First-principles data

When BeZn$_{2}$Te$_{3}$ (Cmc2$_{1}$) is calculated with r2SCAN+rVV10, the rigidity modulus is 30 GPa and the E is 75 GPa.
When Fe6Co5Si (Imm2) is calculated with DFT (r2SCAN), the rigidity modulus is 122 GPa and the E is 307 GPa.
We ran r2SCAN with independent particles and HSE06's gap on AlCuCa$_{2}$O$_{3}$S (P4/nmm) (gap: HSE06, wavelength: 589, thickness: 500) and found that its variation of the optical absorption onset with polarisation is 1.01 eV, its linear absorption coefficient at a wavelength of 589 nm is 0.00 per μm, its theoretical maximum solar cell efficiency for a film 500 nm thick is 2.3 %, its high-frequency dielectric constant ε$_{∞}$ in the independent-particle approximation is 4.56 and its Abbe value is 20.0.
We ran r2SCAN+rVV10 on Sr$_{2}$TeS (R$\bar{3}$m) and found that its mass density is 4.37 g cm⁻³, its decomposition energy (negative if stable) is 42 meV/atom and its atomization energy per atom is 4.59 eV/atom.
When AlLa$_{3}$Br$_{3}$ (Pm$\bar{3}$m) is calculated with r2SCAN+rVV10, the mean atomic volume is 33.1 A^3/atom.
When Sc4Zr4C7 (I4/mmm) is calculated with DFT (r2SCAN), the mass density is 5.03 g cm⁻³, the decomposition energy (negative if stable) is 65 meV/atom, the atomization energy per atom is 6.91 eV/atom and the D(E$_{F}$) is 0.16 per eV per atom.
We ran r2SCAN+U on a VMg$_{5}$O$_{6}$(10$\bar{1}$) slab (C2/m) and found that its surface energy γ is 1.14 J m-2.
When the (010) surface of Ag2CdSiS4 (Pmn21) is calculated with DFT (r2SCAN), the ionisation energy is 5.67 eV.